When Ni2GaSnAl [P2/m, monoclinic] is calculated with DFT-LDA (remark: doubtful: it includes the strain energy of another functional's geometry), the formation energy is -0.39 eV per atom.
When FeCoRuGe [P3m1] (P3m1 order with 33% unlike pairs) is calculated with N12 (remark: doubtful: it includes the strain energy of another functional's geometry), the formation energy is -0.25 eV per atom.
We ran HSE on MgZn5Te6 [P3m1, trigonal] (remark: doubtful: it includes the strain energy of another functional's geometry) and found that its formation energy is -0.67 eV per atom.
When Ag3HfF7 [Cm] is calculated with GGA-PBEsol, the formation energy is -2.24 eV per atom.
We ran HSE06+D3(BJ) on FeNiSe [P-3m1, trigonal] (remark: doubtful: it includes the strain energy of another functional's geometry) and found that its formation energy is -0.31 eV per atom.
When Hf4Ni3Zn [P4/mmm] is calculated with SevenNet-l3i5 (machine-learned potential), the formation energy is -0.38 eV per atom.
We ran PET-MAD-S 1.6 (machine-learned potential) on Sr2MgPd4Sb3 [P-4m2, tetragonal] and found that its formation energy is -0.87 eV per atom.
When Ta2Pt [I4/mcm] is calculated with SOGGA, the formation energy is -0.43 eV per atom.
When Bi3InTe6 [R3m] is calculated with PET-OMAD-S+D3(BJ) (machine-learned potential), the formation energy is -0.23 eV per atom.
We ran r²SCAN on Cd5Pb2Se7 [R3m, rhombohedral] and found that its formation energy is -0.65 eV per atom.
When Au2NiSn [P4/nmm, tetragonal] is calculated with r²SCAN, the formation energy is -0.01 eV per atom.
When NbSnS2Se2 [P-3m1, trigonal] is calculated with optB86b-vdW (remark: doubtful: it includes the strain energy of another functional's geometry), the formation energy is -0.67 eV per atom.
We ran HSE on Li2SnTe3 [Imm2] and found that its formation energy is -0.68 eV per atom.
We ran SCAN on Th3P4-type Zr3N4 and found that its formation energy is -1.81 eV per atom.
When Cu2CdSnS4 [Pmm2, orthorhombic] is calculated with WC (remark: doubtful: it includes the strain energy of another functional's geometry), the formation energy is -0.44 eV per atom.
When Ba5Bi2OS [P4/mmm] is calculated with GGA-PBEsol, the formation energy is -1.59 eV per atom.
When C10H8Br2F2Sb2Pt [P-1, triclinic] is calculated with r2SCAN+rVV10 (remark: doubtful: it includes the strain energy of another functional's geometry), the formation energy is -0.04 eV per atom.
When C4Se6 [P2_1/c, monoclinic] is calculated with HSE06+D3(BJ) (remark: doubtful: it includes the strain energy of another functional's geometry), the formation energy is 0.63 eV per atom.
When RbAuI4O12 [C2, monoclinic] is calculated with MACE-MPA-0 (machine-learned potential), the formation energy is -0.67 eV per atom.
When CoGeO3 [R32, rhombohedral] is calculated with r²SCAN, the formation energy is -1.50 eV per atom.
When Fe5Ni6Sn [C2/m, monoclinic] is calculated with HSE (remark: doubtful: it includes the strain energy of another functional's geometry), the formation energy is -0.17 eV per atom.
When CuInSi2O6 [R3, rhombohedral] is calculated with HSE (remark: doubtful: it includes the strain energy of another functional's geometry), the formation energy is -2.09 eV per atom.
When chalcopyrite AgAlTe2 is calculated with DFT-LDA, the formation energy is -0.24 eV per atom.
We ran r²SCAN on Ti3Rh6Fe2Ir [C2/m, monoclinic] (remark: doubtful) and found that its formation energy is -0.60 eV per atom.